First-principles data

When the (010) surface of CaAlO(BO3) (Ccc2) is calculated with DFT-r2SCAN, the ionization energy is 6.52 eV. When Ca3Ir2 (R-3, #148) is calculated with DFT-r2SCAN, the volume is 24.6 Å³/atom. We ran r2SCAN+rVV10 on BaSi7P10 (P1, #1) and found that its volume is 20.4 Å³/atom. We ran DFT-r2SCAN on Hf2Bi2N (P-3m1) and found that its shear modulus is 23 GPa and its Young's modulus is 60 GPa. We ran DFT-HSE06 on tin(IV) oxide (SnO2) (Pnma, #62) and found that its calculated band gap is 3.08 eV. Experiment gives SnO2 (P42/mnm) a band gap of 3.5 eV (approximate). When BaPtSi3 (I4mm, #107) is calculated with DFT-r2SCAN, the surface energy of the lowest termination of the easiest face is 0.68 J/m². We ran r2SCANh on NiTi(BO3)2 (R-3) and found that its volume is 8.9 Å³/atom. We ran DFT-r2SCAN on KSnO(AsO4) (Pna21) and found that its formation energy is -1.78 eV/atom. When TiNi3-type ThPd3 (P63/mmc) is calculated with DFT-r2SCAN, the bulk modulus is 149 GPa. We ran DFT-r2SCAN on W7Mn2Pt3 (P4/mmm, #123) and found that its largest atomic moment is 3.96 μB, its magnetisation is 0.00 T, its size of the spin polarisation at Fermi level is 0.00 % and its lead of parallel spins over the best other order is -62 meV per magnetic atom. We ran DFT-PBEsol on Zr4Ti3Ge2C6 (P6_3/mmc, #194) and found that its shear modulus is 132 GPa and its Young's modulus is 323 GPa. We ran r2SCAN+rVV10 on TiSn5O12 (P2/c) and found that its formation energy is -2.17 eV/atom.